| Formula | Case | Theory | Remark | Mean initial-state Ga 1s binding-energy shift (of the 41 bonded to 4 O, relative to the mean of all) [eV] | Mean initial-state Ga 1s binding-energy shift (of the 16 bonded to 5 O, relative to the mean of all) [eV] | Mean initial-state Ga 1s binding-energy shift (of the 3 bonded to 6 O, relative to the mean of all) [eV] |
|---|---|---|---|---|---|---|
| a-GaZnO (Ga:Zn = 5:1) | 60 Ga atoms, defect-free, quenched sample 7 | DFT-r2SCAN | not checked against measurements; a learned potential made the glass | 0.01 | 0.06 | -0.41 |